Task: estimate the SevenNet-l3i5 (machine-learned potential) result for NiCoGe2 in Pmn21.
Answer: average volume per atom 13.4 A^3/atom